trigonal As2MnV (space group P-3m1, #164) was studied in DFT-r2SCAN, where its formation enthalpy equals -0.53 eV atom⁻¹.
Within DFT-r2SCAN, LaIr2Ga2 (space group I4/mmm) (remark: metallic, and in good metals electrons carry most of the heat) is found to have a κ_e (Wiedemann–Franz, 300 K) of 34 W/m·K, a bulk-to-shear modulus ratio of 2.11, a longitudinal sound velocity of 4.22 km/s, a shear sound velocity of 2.27 km/s, a Debye-averaged speed of sound of 2.54 km/s, a Debye temperature of 284 K and a minimum lattice contribution to the thermal conductivity of 0.69 W/m·K.
Li2SmHoTe4 (space group P2/m) was studied in r2SCAN+rVV10, where its average volume per atom equals 28.7 Å^3/atom.
Within DFT-r2SCAN, lead bromapatite (BrO12P3Pb5) is found to have an n-type DOS effective mass of 0.98 m0, a N_c at 300 K of 2.4e+19 cm^-3, a gap to the next-higher conduction band of 0.00 eV, an effective mass of holes of 1.8 m0, an effective hole mass for density of states calculations of 2.6 m0 and an effective valence band density of states (300 K) of 1.1e+20 cm^-3.
Within r2SCAN+rVV10, monoclinic Ba3Br2Si (space group C2/m, #12) is found to have an electron effective mass m* of 0.40 m0.
orthorhombic ClGeH3 (space group Cmc21, #36) was studied in r2SCAN with spin–orbit coupling, where its spin splitting of the valence band equals 0.00 meV and its conduction-electron spin splitting equals 5 meV.
Within DFT-r2SCAN, cubic Cu3Mg (space group Pm-3m, #221) is found to have a PDOS(E_F) of copper 3d orbitals per eV per atom of Cu of 0.091.
Within DFT-r2SCAN, orthorhombic B2FeMn (space group Pmc21, #26) is found to have a C44 of 170 GPa, a C55 of 198 GPa and a C66 of 191 GPa.
RbRuO4 (space group I41/a) was studied in DFT-r2SCAN, where its formation enthalpy equals -1.22 eV atom⁻¹.
monoclinic AgMnO6Pt (space group C2/c, #15) was studied in DFT-r2SCAN, where its average net Bader charge per Ag atom equals 1.25 e, its average net Bader charge per Mn atom equals 1.99 e, its average net Bader charge per Pt atom equals 1.88 e and its average net Bader charge per O atom equals -0.85 e.
monoclinic AsS2SbY4 (space group P2/m, #10) was studied in DFT-r2SCAN, where its ħω_p (intraband, unscreened) equals 4.02 eV, its unscreened plasma energy (minimum over polarisation directions) equals 3.84 eV, its first (lowest) plasmon energy equals 16.50 eV, its α_s (opaque sample) equals 58 %, its luminous transmittance of a 10 nm thick film equals 60 % and its hyperbolic bandwidth equals 0.00 eV.
orthorhombic AlTe3Y4 (space group Cmmm, #65) was studied in r2SCAN+rVV10, where its imaginary part of the interband dielectric function at 0.5 eV equals 17, its imaginary part of the interband dielectric function at 0.75 eV equals 18, its imaginary part of the interband dielectric function at 1 eV equals 18, its imaginary part of the interband dielectric function at 1.25 eV equals 14, its imaginary part of the interband dielectric function at 1.5 eV equals 11 and its imaginary part of the interband dielectric function at 2 eV equals 7.5.
Within DFT-r2SCAN, monoclinic La2O6PuRb3 (space group C2/m, #12) is found to have a formation enthalpy of -2.78 eV atom⁻¹.
Within DFT-r2SCAN, orthorhombic AlFe14V (space group Cmmm, #65) is found to have an average net Bader charge per V atom of 0.84 e, an average net Bader charge per Fe atom of -0.15 e and an average net Bader charge per Al atom of 1.31 e.
beta-ZrSi (space group Cmcm) was studied in DFT-r2SCAN, where its PDOS(E_F) of zirconium 4d orbitals per eV per atom of Zr equals 0.39 and its PDOS(E_F) of silicon 3p orbitals per eV per atom of Si equals 0.058.
Within DFT-r2SCAN, tetragonal La2Ni3RuSn4 (space group P-4m2, #115) is found to have a shortest Ni–Sn distance of 2.54 angstrom, a shortest Ru–Sn distance of 2.61 angstrom and a shortest La–Sn distance of 3.36 angstrom.